Task: estimate the r²SCAN result for Si4GeC2Sn (space group Pm) (remark: doubtful: the cell and its end members may not have kept one structure).
Answer: energy of mixing from Si4Ge3Sn and Si4C3Sn in the Pm structure -56.25 meV/atom